Simulation summary

Q: What does PBE0-D3(BJ)/SMD//B3LYP-D4 with no outer waters and a literature proton hydration energy give for the aqueous acid–base equilibrium [MoO2(O2)(H2O)2] ⇌ [MoO2(O2)(OH)]⁻ + H⁺ + H2O (ligand, in any protonation state: peroxide) (remark: the same calculation in ωB97M-V/SMD missed its lab check; the method's mean absolute error on like measurements is 4.1 log units)?
A: The pK_a at 25 °C is -4.1.